First-principles data

RPA@r²SCAN run on Ru2NiPdP2 (space group P-4m2) finished: excess enthalpy over a mechanical mixture of F-43m RuPdP and F-43m RuNiP = 14.58 meV atom⁻¹